AlInAsSb (110) in #17, 8.8 Å slab by PET-OMat-S (machine-learned potential) -> surface energy σ 0.43 J m-2
NiSi in Pmmn, (100) surface, 9.0 Å film by WC (remark: doubtful: it includes the strain energy of another functional's geometry) -> surface energy σ 1.74 J m-2
HfTiC2 in P4/mmm, (110) surface, 4.5 Å film by PBEsol -> surface energy σ 1.95 J m-2
Pt$_{2}$Nb (001) in #71, 12.7 Å slab by MACE-MPA-0 (machine-learned potential) -> surface energy σ 2.01 J m-2
Sn$_{2}$Pb$_{3}$SSe$_{4}$ (11$\bar{2}$0) in #160, 4.2 Å slab by MACE-MPA-0 (machine-learned potential) -> surface energy σ 0.13 J m-2
zinc-blende AlAs in F-43m, (110) surface, 12.2 Å film by SevenNet-0+D3(BJ) (machine-learned potential) -> surface energy σ 0.85 J m-2
Cd$_{5}$S$_{3}$Te$_{2}$ (100) in #119, 8.8 Å slab by PBE -> surface energy σ 0.25 J m-2
C40 tantalum disilicide (0001) in #181, 10.9 Å slab by PBE (remark: doubtful: it includes the strain energy of another functional's geometry) -> surface energy σ 2.32 J m-2
B2 ScRu in Pm-3m, (110) surface, 6.7 Å film by PBEsol -> surface energy σ 2.13 J m-2
LiF (lithium fluoride) in #225, (110) surface plane, 10.1 Å slab by LDA (VWN) (remark: doubtful: it includes the strain energy of another functional's geometry) -> surface energy σ 0.99 J m-2 [measured: LiF (Fm-3m): surface energy = 0.34 J/m² (experimental)]
Pb$_{2}$OFCl (110) in #67, 8.0 Å slab by PBE -> surface energy σ 0.33 J m-2
Ni2SeS in P-6m2, (11-20) surface, 5.4 Å film by SevenNet-0 (machine-learned potential) -> surface energy σ 0.17 J m-2
hexagonal lanthanum oxide (001) in #164, 6.0 Å slab by SevenNet-l3i5 (machine-learned potential) -> surface energy σ 0.63 J m-2
δ′-Ti2N in I41/amd, (100) surface, 4.1 Å film by PET-MAD-S 1.6 (machine-learned potential) -> surface energy σ 2.07 J m-2
LuRuS2 in R-3m, (11-20) surface, 7.7 Å film by PBE -> surface energy σ 0.72 J m-2
HfTiO$_{4}$ (hafnium titanate) in #31, (100) surface plane, 7.8 Å slab by PBEsol -> surface energy σ 0.54 J m-2